{"compound": "Ruddlesden–Popper Ti2Nd2O5S2", "method": "PBEsol", "ΔE(f → empty bands) in the Hubbard-I limit [eV]": 6.2}
{"compound": "CaEuSnCl6", "space_group": "P3m1", "method": "PBEsol", "ΔE(f → empty bands) in the Hubbard-I limit [eV]": 3.3}
{"compound": "CeP5", "space_group": "P21/m", "method": "PBEsol", "ΔE(f → empty bands) in the Hubbard-I limit [eV]": 2.4}
{"compound": "Yb2P", "space_group": "R-3m", "method": "PBEsol", "ΔE(f → empty bands) in the Hubbard-I limit [eV]": 0.2}
{"compound": "SnAgYb", "space_group": "P-6m2", "method": "PBEsol", "ΔE(f → empty bands) in the Hubbard-I limit [eV]": 0.5}
{"compound": "Ba2SmTaO6", "space_group": "R-3", "method": "PBEsol", "ΔE(f → empty bands) in the Hubbard-I limit [eV]": 6.1}
{"compound": "PrScO3", "space_group": "Pnma", "method": "PBEsol", "ΔE(f → empty bands) in the Hubbard-I limit [eV]": 5.5}
{"compound": "DyHS", "space_group": "P-6m2", "method": "PBEsol", "ΔE(f → empty bands) in the Hubbard-I limit [eV]": 5.3}
{"compound": "NaCl-type dysprosium arsenide", "method": "PBEsol", "ΔE(f → empty bands) in the Hubbard-I limit [eV]": 4.8}
{"compound": "AlB2-type ytterbium diboride", "method": "PBEsol", "ΔE(f → empty bands) in the Hubbard-I limit [eV]": 4.4}